Simulation summary

Formula, Symmetry, System, Functional, Result
orthorhombic FeNiPdPt, #25, -, DFT-PBEsol, lattice parameter along the a axis 3.767 Å; lattice parameter b 3.773 Å; c lattice constant 11.03 Å; ρ 13.21 g/cm^3; average distance from each atom to its closest neighbor 2.598 Å; minimum first-shell distance around Ni 2.548 Å
orthorhombic BrCs2F3Pd, #38, under biaxial strain of -0.75% in the (001) plane, DFT-PBEsol, computed energy band gap 1.6 eV
monoclinic GaMgPd, #14, -, GAM, N(E) within ~0.4 eV of E_F 0.293 states/eV per atom
trigonal HgPbSe4Zn2, #156, -, DFT-HSE06, ρ 6.277 g/cm^3; average distance from each atom to its closest neighbor 2.597 Å; lattice parameter along the a axis 4.185 Å; c lattice constant 14.90 Å; mean distance d_avg of the 4 nearest atoms from the Hg site 2.634 Å